| compound | space group | theory | calculated E_g [eV] |
|---|---|---|---|
| rhombohedral Al2CS | R3m | HSE06@PBE | 1.78 |